Calculated properties

Compound & Case & Functional & Wiberg bond index (WBI) between Ti and F & WBI for the terminal Ti–oxo bond & Lowest Ti–O(H2O) WBI & Highest WBI among the Ti–H2O bonds \\
\hline
[TiOF(H$_2$O)$_4$]⁺ in aqueous solution & singlet state, distorted octahedral geometry & ωB97M-V/SMD//B3LYP-D4 with no outer waters & 0.71 & 2.00 & 0.16 & 0.36 \\